AlOs (Pm-3m), vacancy-assisted molybdenum migration, on the Al sublattice, in a pair with one Al vacancy
functional: RPBE on r2SCAN geometries
remark: the same calculation in r2SCAN missed its lab check
Ea for diffusion at constant cv: 4.56 eV

tantalum(III) nitride (P-6m2), vacancy-assisted osmium migration, on the N sublattice, in a pair with one N vacancy
functional: PBEsol on r2SCAN geometries
remark: the same calculation in r2SCAN missed its lab check; may not be converged with the cell's size
Ea for diffusion at constant cv: 1.31 eV

zirconium disilicide (Cmcm), vacancy-assisted calcium migration, substitutional on the Si site, bound to V_Si, lattice parameters c < a < b
functional: r2SCAN
remark: this method missed its lab check
Ea for diffusion at constant cv: 0.80 eV

Ti2CN (I4_1/amd), vacancy-assisted hafnium migration, ordered-alloy cell, substitutional defect at Ti as a complex with a Ti monovacancy
functional: r2SCAN
remark: this method missed its lab check
Ea for diffusion at constant cv: 4.52 eV

tungsten monocarbide (P-6m2), vacancy-assisted scandium migration, on the W sublattice, in a pair with one W vacancy
functional: RPBE on r2SCAN geometries
remark: the same calculation in r2SCAN missed its lab check; may not be converged with the cell's size
Ea for diffusion at constant cv: 3.05 eV

titanium carbosilicide (P6_3/mmc), vacancy-assisted scandium migration, on the Si sublattice, in a pair with one Si vacancy
functional: RPBE on r2SCAN geometries
remark: the same calculation in r2SCAN missed its lab check
Ea for diffusion at constant cv: 0.95 eV

TiRu (Pm-3m), vacancy-assisted yttrium migration, from substitutional Y on the Ru sublattice plus an Ru vacancy, the most stable pair having Y on an Ti site
functional: r2SCAN
remark: this method missed its lab check; a structure wasn't relaxed in its final electronic state; may not be converged with the cell's size; an upper bound
Ea for diffusion at constant cv: 3.16 eV

columbium carbide (Fm-3m), vacancy-assisted cadmium migration, on the C sublattice, in a pair with one C vacancy
functional: PBEsol on r2SCAN geometries
remark: the same calculation in r2SCAN missed its lab check; the ideal crystal is unstable in this method
Ea for diffusion at constant cv: 3.00 eV